DFT results

1. interstitial O near the interface of Al2O3 on GaN(0001), 3.1 Å into the amorphous Al2O3 from interface 1, the Ga face, (0001), of GaN against Al2O3, bonded to 2 Al + 1 O at charge 0, bonded to 3 Al at charge -2: hybrid DFT (HSE06) (remark: one site in one model; a metastable level; this method missed its lab check) 0/-1 trap level above the GaN valence band edge 1.29 eV, E_C − E_t (0/-1, GaN) 1.92 eV, thermodynamic transition level ε(0/-1) relative to the valence band maximum of amorphous Al2O3 2.04 eV, separation between the amorphous Al2O3 conduction-band edge and the 0/-1 trap level, E_C − E_t 3.40 eV, -1/-2 trap level above the GaN valence band edge 0.79 eV, E_C − E_t (-1/-2, GaN) 2.42 eV
2. near-interface V_O, SiO2 on the polar faces of GaN, 4.4 Å into the amorphous SiO2 from interface 1, the Ga face, (0001), of GaN against SiO2, at a site bonded to 2 Si: hybrid DFT (HSE06) (remark: one site in one model; one charge is only metastable; the defect moves or rebonds away from this site; a nearby site is lower; a lower state of another sort isn't counted; not converged with the cell's size; this method missed its lab check) +2/+1 trap level above the GaN valence band edge 6.12 eV, E_C − E_t (+2/+1, GaN) -2.91 eV, thermodynamic transition level ε(+2/+1) relative to the valence band maximum of amorphous SiO2 7.18 eV, separation between the amorphous SiO2 conduction-band edge and the +2/+1 trap level, E_C − E_t 0.29 eV
3. an N vacancy near the interface of Si3N4 on the polar faces of GaN, 1.4 Å into the amorphous Si3N4 from interface 2, the N face, (000-1), of GaN against Si3N4, at a site bonded to 3 Si: HISS (remark: one site in one model; a metastable level in HSE06; not converged with the cell's size; the same calculation in HSE06 missed its lab check) 0/-1 trap level above the GaN valence band edge 2.58 eV
4. vacant N site close to the coherent, pseudomorphic Al0.25Ga0.75N/GaN(0001) interface, 1.6 Å into the GaN from interface 1, the Ga face, (0001), of GaN against Al0.25Ga0.75N, at a site bonded to 4 Ga: DFT (r2SCAN) (remark: one site in one model; one charge is only metastable; the same calculation in HSE06 missed its lab check) +3/+2 trap level above the GaN valence band edge -0.09 eV, +3/+1 trap level above the GaN valence band edge -0.11 eV, +2/+1 trap level above the GaN valence band edge -0.12 eV, +1/0 trap level above the GaN valence band edge 2.41 eV, 0/-1 trap level above the GaN valence band edge 2.57 eV
5. interstitial H atom near the interface of Al0.5Ga0.5N strained in-plane to GaN(0001), 5.3 Å into the GaN from interface 1, the Ga face, (0001), of GaN against Al0.5Ga0.5N, bonded to 1 N at charge +1, bonded to 3 Ga at charge -1: hybrid DFT (HSE06) (remark: one site in one model; this method missed its lab check) +1/-1 trap level above the GaN valence band edge 2.91 eV, E_C − E_t (+1/-1, GaN) 0.30 eV, +1/-1 trap level above the Al0.5Ga0.5N valence band edge 3.36 eV, E_C − E_t (+1/-1, Al0.5Ga0.5N) 0.78 eV
6. an N dangling bond (backed by three Ga) near the interface of HfO2 on GaN(0001), 1.3 Å into the GaN from interface 2, the N face, (000-1), of GaN against HfO2: hybrid DFT (HSE06) (remark: one site in one model; the defect moves or rebonds away from this site; this method failed its lab check on Si and SiC) +1/-1 trap level above the GaN valence band edge 1.51 eV, E_C − E_t (+1/-1, GaN) 1.70 eV, thermodynamic transition level ε(+1/-1) relative to the valence band maximum of amorphous HfO2 2.18 eV, separation between the amorphous HfO2 conduction-band edge and the +1/-1 trap level, E_C − E_t 3.37 eV